corundum (Al$_2$O$_3$), point defect Ru$_{Al}$, lowest-energy configuration for each charge state | DFT-HSE06 (remark: the supercell may bias an open shell's anisotropy; not checked against measurements) | defect level E(+1/0) − E$_v$, hydrostatic strain with ΔV/V₀ = -1.5% 2.720 eV | defect level E(+1/0) − E$_v$, hydrostatic strain with ΔV/V₀ = +1.5% 2.705 eV | defect level E(+1/0) − E$_v$, (001) biaxial strain of -2% 2.673 eV | defect level E(+1/0) − E$_v$, (001) biaxial strain of +2% 2.528 eV | CTL (+1/0) from the valence band edge at -1% strain, [100] uniaxial loading, most favourable orientation 2.721 eV | CTL (+1/0) from the valence band edge at +1% strain, [100] uniaxial loading, most favourable orientation 2.689 eV